Simulation summary

We ran PBEsol on pseudomorphic Os on W(110) (remark: the same calculation in r2SCAN+rVV10 missed its lab check on wetting; a layer relaxed to another structure in this method) and found that its energy per atom for the first ML to go subsurface, under the outermost substrate layer is 0.52 eV.
We ran rev-vdW-DF2//r2SCAN+rVV10 on the reaction Zn* + HfCl4(g) → [1 Hf in Zn's place, with 2 Cl adsorbed]* + ZnCl2(g) at a top Zn atom (originally bonded to 3 O) on bare wurtzite ZnO(10-10) (1.34 nm² cell) (remark: not checked against measurements) and found that its reaction energy ΔE of the surface conversion is -2.62 eV.
When the reaction [C2H3O2]* + HfI4 → I* + [C2H3O2]HfI3* at a full inhibitor layer of acetic acid (bound by AcOH → C2H3O2* + ½ H2; 6.7 per nm²) on pristine Cu(111) (1.48 nm² periodic slab model) is calculated with rev-vdW-DF2//r2SCAN+rVV10 (remark: not checked against measurements; a product has no bond to the surface, and might desorb), the reaction energy from the separated reactants to the adsorbed products is -1.56 eV.
We ran r2SCAN with semicore states on an O atom (bonded to 2 In and 2 Zn at 1.94 to 2.59 Å) in amorphous InGaZnO4 quenched at 270 K/ps (no defects, quench #2) (remark: such values missed their lab check; a learned potential made the glass) and found that its ¹⁷O NMR quadrupolar coupling parameter C_Q is 4.32 MHz.
We ran r2SCAN+rVV10 on the etch step *Ga + *OH + HCl(g) + H2O(g) → *Ga-Cl + H2O(g) + H2O(g) (HCl turning OH into H2O, with H2O as the proton's relay) on (10-10)-oriented GaN with one Ga–OH bond per surface Ga and one N–H bond per surface N (lateral cell size: 0.99 nm²) and found that its zero-point correction to the activation barrier (from an intermediate) is 0.01 eV, its ZPE correction to ETS (referenced to the separated reactants) is 0.23 eV, its E_coads(with ZPE) − E_coads(without ZPE) for both molecules before reaction is 0.15 eV and its zero-point contribution to ΔE_rxn from separated reactants to separated products is 0.05 eV.
When the gas-phase dissociation ReMe4 → ReMe3 + CH3 is calculated with PBE0-D3(BJ)//ωB97X-D3(BJ) (remark: not checked against measurements), the bond dissociation energy D_0 is 2.74 eV.
When a bilayer of WSSe (S-W-Se from the bottom) on MoSSe (S-Mo-Se from the bottom) sliding from AbA BaB to AbA CbC stacking (registry given bottom first, anions in caps, strained to a shared lattice constant a) is calculated with LDA (remark: not checked against measurements; the LDA lacks long-range dispersion), the interlayer Eb (AbA BaB) is 13.21 meV Å⁻².
When the ionizing collision of an electron with a free CHBr2 molecule producing CHBr + Br⁺ + 2e is calculated with B2GP-PLYP-D3(BJ)//ωB97X-D3(BJ) (remark: not checked against measurements; a ground state's spin is unsure), the thermochemical threshold Eth(0 K) is 14.71 eV.
We ran B2GP-PLYP-D3(BJ)//ωB97X-D3(BJ) on the gas-phase dissociative electron attachment e⁻ + TiCl(NMe2) → TiCl⁻ + NMe2 (remark: not checked against measurements) and found that its thermochemical threshold Eth(0 K) is 2.50 eV.
When a slab model of the tetragonal Hf0.5Zr0.5O2 (100) surface (P42/nmc, free-standing, 8 cation layers) (3.6 × 3.6 × 5.2 Å cell setting, Hf/Zr ordered in alternate layers, substitutional NH on 1 O site(s) per 37 Å² of each surface) is calculated with r2SCAN on r2SCAN+rVV10 geometries (remark: not checked against measurements; the film left that phase as it relaxed, and what it became depends on the search), the area-normalized excess energy ΔE/2A (average of both faces, relative to the crystal and free NH3 and H2O at 0 K) is 1.854 J m-2 and the E_form referenced to monoclinic P21/c bulk and free molecular NH3 and H2O at 0 K is 650.3 meV per cation.
When an unsaturated Si bond (backing atoms Ge, Ge, Si) in the vicinity of the boundary between HfO2/SiO2 and Si0.75Ge0.25(001) constrained to the Si in-plane lattice parameter (0.6 Å into the Si0.75Ge0.25 from interface 4, the lower (001) face of Si0.75Ge0.25 against SiO2, total charge 0, reaction: Si-H → H in one of that atom's back bonds) is calculated with HSE06 (remark: one path at one site in one model; this method missed its lab check), the barrier for the forward reaction is 1.56 eV, the activation energy for the reverse reaction, Ea,r is 0.22 eV and the energy of reaction (final minus initial state) is 1.34 eV.
When AlCl on Pt(111) (periodic surface cell of 1.29 square nanometres) is calculated with RPBE//rev-vdW-DF2 (remark: not checked against measurements), the integral adsorption energy per adsorbate at 0.8 nm⁻² (negative if bound) is -3.39 eV, the integral adsorption energy per adsorbate at 3.1 nm⁻² (negative if bound) is -3.34 eV, the integral adsorption energy per adsorbate at 4.7 nm⁻² (negative if bound) is -3.29 eV, the integral adsorption energy per adsorbate at 6.2 nm⁻² (negative if bound) is -3.18 eV, the integral adsorption energy per adsorbate at 7.8 nm⁻² (negative if bound) is -3.08 eV and the integral adsorption energy per adsorbate at 10.9 nm⁻² (negative if bound) is -2.48 eV.
When the reaction cyclo[CCHCHCHCHCH]* → CHCHCHCHCHC* on Si-terminated tetragonal MoSi2(112) is calculated with optB88-vdW//rev-vdW-DF2 (remark: not checked against measurements), the ΔEr (each adsorbed species calculated separately) is 0.75 eV.
When the gas-phase reaction TaCl4(NiPr2) → TaHCl4 + iPrN=CMe2 is calculated with CCSD(T)//PBE0-D3(BJ) (remark: not checked against measurements), the ΔH_rxn at 298 K is 194.4 kJ/mol.
We ran a collision-limit estimate on r2SCAN-D4//PBE0-D3(BJ) on the gas-phase reaction In(nPr)3 → In(nPr)2 + nPr (remark: not checked against measurements) and found that its maximum possible log10 k∞ at 200 °C, k∞ in s⁻¹ is -3.2, its maximum possible log10 k∞ at 300 °C, k∞ in s⁻¹ is 1.1 and its maximum possible log10 k∞ at 400 °C, k∞ in s⁻¹ is 4.1.
When an ordered monolayer of the silanetriol C10H7F17O3Si (O-H* + R-Si(OH)3 → O-Si(OH)2R* + H2O, R = 1H,1H,2H,2H-perfluorodecyl) on hydroxylated α-quartz SiO2(0001) (9.7 geminal silanols/nm²) (2.44 molecules per square nanometre, with 1 in the computational cell) is calculated with rev-vdW-DF2 (remark: the silanes aren't cross-linked), the number of gauche defects in the tails is 0 per cell, the average number of bonds anchoring the adsorbate to the surface is 1 per molecule and the Si–O adsorption bond length (Si of the molecule, O of the surface) is 1.69 angstrom.
We ran HSE06 band edges on the r2SCAN+rVV10 line-up on a shorted capacitor of polar (Pca21) Hf0.5Zr0.5O2 (111) between Ru(0001) electrodes (6 cation planes thick, ordered alloy, hcp Ru strained to fit the film, abrupt single-domain model, polarization counted from cubic fluorite, with 1/2 O removed and 1/2 F added for each outermost cation at its top interface, polarized toward the top interface) (remark: this method missed its lab check) and found that its electron SBH at the interface on the tail side of the polarization vector is 2.21 eV, its Φn (P pointing toward the interface) is 2.31 eV, its hole Schottky barrier height with polarization pointing away from the interface is 3.51 eV and its hole Schottky barrier height with polarization pointing toward the interface is 3.41 eV.
We ran CCSD(T)//ωB97X-D3(BJ) on the gas-phase dissociative ionization e⁻ + GeMe3Cl → GeMe2Cl⁺ + CH3 + 2 e⁻ (remark: not checked against measurements) and found that its thermochemical threshold Eth(0 K) is 10.41 eV.
We ran ωB97M-V//ωB97X-D3(BJ) on the gas-phase dissociation AlCl(OEt)⁻ → AlCl⁻ + OEt (remark: not checked against measurements; a structure keeps a stray imaginary mode) and found that its dissociation energy at 0 K is 4.63 eV.
When As_S point defect in suspended monolayer 1T-SnS2 is calculated with r2SCAN+rVV10 (remark: a lower bound, as the guest's own compounds aren't counted; not checked against measurements), the neutral defect formation energy under Sn-rich conditions, with μ_As referenced to solid As is 1.60 eV and the neutral defect formation energy under S-rich conditions, with μ_As referenced to solid As is 2.29 eV.
When a Ga atom (bonded to 4 O; to 5 O without the defect; 2.37 Å from the defect) at an O vacancy (charge +2; the missing O was bonded to 4 Ga; nearest metals Ga at 1.9 Å, Ga at 2.1 Å, Ga at 2.2 Å, Ga at 2.4 Å and Ga at 3.6 Å) in amorphous Ga-Zn-O with Ga:Zn = 5:1 is calculated with LAK on r2SCAN geometries (remark: such values missed their lab check; a learned potential made the glass), the ⁷¹Ga quadrupolar coupling constant C_Q is 10.1 MHz.
We ran PBE0-D3(BJ)//ωB97X-D3(BJ) on the gas-phase dissociation AlMe3(OH2) → AlMe3 + H2O (remark: not checked against measurements) and found that its bond dissociation energy D_0 is 0.64 eV.
We ran r2SCAN+rVV10 on a C atom (in C6H7; bonded to 3 C, and to Ru of the surface) of reacted Pt(MeCp)Me3 (split into C2H6Pt (on Ru), C6H7 (on Ru) and CH3 (on Ru)) on bare Ru(0001) surface (at a coverage of 0.99/nm²) (remark: other products may be lower) and found that its smallest bonded C–C distance is 1.44 angstrom, its longest C-C bond distance is 1.50 angstrom, its C–Ru(surf) bond length is 2.18 angstrom and its vertical position with respect to the top non-H surface atom prior to adsorption is 2.2 angstrom.
We ran PBE0-D3(BJ)//ωB97X-D3(BJ) on the gas-phase ion-pair formation e⁻ + 2-C5F8 → CF3CCCF2CF2⁺ + F⁻ + e⁻ (parent molecule: octafluoro-2-pentyne) (remark: not checked against measurements) and found that its thermochemical threshold Eth(0 K) is 10.85 eV.
We ran transition-state theory on optB88-vdW//r2SCAN+rVV10 on MoCl5 adsorbed on a full inhibitor layer of pinacolborane (bound by HBpin → BC6H12O2* + ½ H2; 2.6 per nm²) on bare Mo(110) (1.54 nm² cell, gas at 10 Pa) (remark: not checked against measurements; each molecule is taken to wait as the bound ion; the adsorbed precursor is ionized, so this holds only at about one per cell; with estimated vibrations) and found that its log10 of the equilibrium fractional coverage by the intact molecule at 400 °C, ignoring reactions is 0.0.
We ran rev-vdW-DF2//r2SCAN+rVV10 on the etch reaction CuCl2(s) + 2 CH3OH(g) → Cu(OCH3)2(g) + 2 HCl(g) of CuCl2 bulk phase (space group C2/m) (remark: only r2SCAN+rVV10 has a lab check's verdict) and found that its overall reaction energy per removed atom is 2.78 eV.
We ran ωB97M-V/SMD//B3LYP-D4 on OH⁻-mediated Si–Ge bond scission in the SiGe model cluster Si(GeH3)(OH)2-GeH3 in water (3 extra explicit H2O, [etchant] = 1 M, associative pathway) (remark: this method missed its lab check; ωB97M-V's barriers for Ge and SiGe are far above those from measured etch rates) and found that its ΔG‡ at 25 °C (maximum rise in G from the reactants or any prior minimum) is 49.2 kJ/mol, its log₁₀(k_TST/s⁻¹) per bond (25 °C, [etchant] = 1 M) is 4.2 and its log_10 of the per-bond second-order Eyring rate constant (M⁻¹ s⁻¹) at 25 °C in the dilute limit is 6.2.
We ran PBEsol on a cluster of 3 copper atoms on the otherwise adsorbate-free (110) face of rutile TiO2 (before reaction with the surface) (remark: the same calculation in r2SCAN+rVV10 missed its lab check; depends on the slab's thickness) and found that its energy of the heaped or upright form less the flat-lying form is -0.08 eV.
When F_O in amorphous In-Ga-Zn-O (In:Ga:Zn = 1:1:4) (O site originally coordinated by Ga (1.84 Å), two Zn (1.99 and 2.25 Å) and In (2.18 Å)) is calculated with HSE06 (remark: a learned potential made the glass; not checked against measurements; one site in one model; in a larger cell the conduction band may take its electrons), the (1-/1+) CTL below the CBM is -0.34 eV.
We ran r2SCAN on the polar Pca2₁ phase of Hf0.5Zr0.5O2 with 18.8 cat.% Sc and compensating vacancies on 4.69% of O sites (zero external stress, one Hf13Zr13Sc6O61 SQS supercell, one domain, index 1 for the long axis and 3 for the polar axis, pointing along P relative to fluorite) (remark: not checked against measurements; the polar phase is strongly distorted; a more distorted form of the stress-free polar phase is lower; functionals disagree widely) and found that its effective thin-film piezoelectric constant d33,f, clamped in plane, along c is 1.92 pm/V.
We ran HSE06 on Ru(Al) in zinc-blende aluminum arsenide (space group F-43m) (remark: a charge may not be stable) and found that its lowest stable charge state q is -2 e.
When a Cl atom (in Cl2Hf; bonded to Hf; one of 2 alike) of the adsorbed product of the step N-H* + N-HfCl3* → (N)2HfCl2* + HCl (earlier: HfCl4 binds at N-H and loses Cl as HCl) on (0001) surface of β-Si3N4 with NH2 and NH coverages of 6.0 and 6.0 nm⁻² (at a coverage of 0.67/nm²) is calculated with PBEsol ΔSCF on r2SCAN+rVV10 geometries (remark: its lab check passed, but had no case like this; the product may have lower forms), the Cl 2p3/2 XPS peak position on a binding-energy scale zeroed at the adsorbate-free surface's vacuum level and calibrated with one measured line is 202.20 eV.